According to r²SCAN+rVV10//rev-vdW-DF2, the reaction Ru(Cp)* → Ru(cyclo[CCHCHCHCH])* + H* on Ru(10-15) (remark: this method puts whole depositions too far uphill) has a reaction energy with each species adsorbed separately of 0.00 eV.
At the ωB97M-V//r²SCAN+rVV10 with a CCSD(T) cluster correction level, the reaction H* + H* → H2(g) (recombinative desorption; both atoms leave one Ge atom) with both atoms from the first of two neighbouring top atoms that aren't dimerised (GeH-H and GeH-H) on H-covered Si(001)-2×1, with its top layer of Ge (2.36 nm² cell) (remark: not checked against measurements) shows an overall reaction energy, products separated of 1.15 eV and an E$_{rxn}$, adsorbed final state, no desorption of 1.35 eV.
According to optB88-vdW//r²SCAN+rVV10, the reaction SiH3(nBu) → C4H11Si* + H* (by C-H scission, with the H going to the surface's N; SiH3(nBu) = butylsilane) on bare TiN(100) surface (1.16 nm² cell) (remark: not checked against measurements) has a reaction energy from the separated reactants to the adsorbed products, with the surface annealed of 0.06 eV.
According to r²SCAN+rVV10//rev-vdW-DF2, dissociation of adsorbed Ta(CH$_{3}$)Cl into Ta(CH$_{3}$)* and Cl* on Si-terminated TaSi$_{2}$(10$\bar{1}$2) (remark: this method puts whole depositions too far uphill) has a reaction energy with each species adsorbed separately of 0.30 eV.
At the r²SCAN+rVV10 level, the reaction P-O + NH3 → P-NH2 + H-O of one molecule with one P-O bond in glassy phosphosilicate network of composition Si$_{32}$P$_{4}$O$_{74}$ with 0.125 P atoms per Si (at one 1.59 Å bond picked for a low transition state, with the attacked P bonded to 4 O, and the leaving O to 2 P at an angle of 132° to the bond) (remark: this method missed its lab check on reaction energies; the glass is a bond-switching model) shows a reaction energy ΔE referenced to the isolated molecule and the bare glass, negative if favorable of -0.11 eV.
At the optB88-vdW//r²SCAN+rVV10 level, the reaction O-H* + AsH3 → O-AsH2* + H2 on amorphous SiO$_{2}$ surface bearing 4.1 OH groups per nm² (1.45 nm² cell) (remark: not checked against measurements; one patch of a glass that a learned potential made; the slab has a lower form) shows a reaction energy from the separated reactants to the adsorbed products of 0.01 eV, an energy of the separated products relative to the separated reactants of 0.11 eV and a byproduct desorption energy, E$_{des}$ of 0.10 eV.
At the optB88-vdW//rev-vdW-DF2 level, the reaction CH3* → CH2* + H* on Cu(111) (remark: not checked against measurements) shows a reaction energy with each species adsorbed separately of 0.83 eV.
According to rev-vdW-DF2//r²SCAN+rVV10, the reaction SiH2CH3* + H* → SiH2* + CH4(g) (elimination from an adsorbed fragment; the group's CH3 leaves with the other site's H) at two bonded surface atoms (Si-SiH2CH3 and Si-H) on otherwise H-terminated Si(110) (1.25 nm² cell) (remark: not checked against measurements) has a reaction energy (to the separated products, at the best site found) of 1.38 eV.